First-principles data

Formula; Space group; System; Functional; Remark; Result; lab value
Ba₂SH₂; P3̄m1; -; LDA; -; calculated smallest direct gap 2.207 eV; -
TiReS2Te2; P3m1; -; rVV10; -; bulk modulus 42 GPa; -
LaIr₃Ni₂; P6/mmm; -; PBEsol; -; volume 15.9 Å³/atom; -
BaZnGa₂Si; I4̄m2; -; LDA; -; volume 20.4 Å³/atom; -
Au₃TaSe₄; P4̄3m; -; evGW0@PBEsol; -; calculated band gap 0.96 eV; -
Zn₂Hg₂SeTe₃; P3m1; -; MACE-MPA-0 (machine-learned potential); without LO-TO splitting; highest zone-center phonon frequency 175 cm-1; -
BeZnS₂; R3m; under biaxial strain of -0.8% in the (0001) plane; PBEsol on HSE06 bands + SOC; -; "electron mobility at 300 K (mean over directions) 169.7 cm²/(V s); electron mobility at 300 K (in the strained plane, on average) 154.6 cm²/(V s); electron mobility at 300 K (normal to the strained plane) 199.9 cm²/(V s); hole mobility at 300 K (mean over directions) 69.36 cm²/(V s); hole mobility at 300 K (in the strained plane, on average) 87.78 cm²/(V s); hole mobility at 300 K (normal to the strained plane) 32.51 cm²/(V s)"; -
As₂SSe₂; R3̄m; -; r2SCAN+D3(BJ); -; hole mass (harmonic mean over directions) 0.481 m_e; -
Ba2LuPO6; Fm-3m; -0.8% biaxial strain in the (001) plane; optPBE-vdW; -; calculated smallest direct gap 4.232 eV; -
B6P2AsSb3; P3m1; -; r²SCAN; -; "lattice constant a 3.483 Å; lattice constant c 17.33 Å; density 5.171 g/cm³; mean distance to the nearest neighbour 2.082 Å; shortest distance from B to its first shell of neighbours 1.955 Å; longest distance from B to its first shell of neighbours 2.299 Å"; -
Ga₂Al₂PSbAs₂; Fmm2; -; r²SCAN; -; mean distance from Sb to its 4 nearest neighbours 2.621 Å; -
Cu2Sb; Fm-3m; -; r2SCAN+D3(BJ)-ATM; -; calculated band gap 0.00 eV; Cu2Sb (P4/nmm): band gap 0 eV (a metal, no gap)
Cd2Al2Se3Te2; P-3m1; -; PBEsol+D3(BJ); -; formation energy -0.48 eV/atom; -
KYSTe; R3m; -; HSE06; -; calculated band gap 2.04 eV; -
ordered Si₀.₅Ge₀.₅; Fmmm; -; PBEsol on HSE06 bands + SOC; -; "electron mobility at 300 K (mean over directions) 5795 cm²/(V s); electron mobility at 300 K (in the strained plane, on average) 4954 cm²/(V s); electron mobility at 300 K (normal to the strained plane) 7476 cm²/(V s); hole mobility at 300 K (mean over directions) 1693 cm²/(V s); hole mobility at 300 K (in the strained plane, on average) 1446 cm²/(V s); hole mobility at 300 K (normal to the strained plane) 2187 cm²/(V s)"; -
CaSrAgGa; F4̄3m; -; HSE06; doubtful: it includes the strain energy of another functional's geometry; formation energy -0.28 eV/atom; -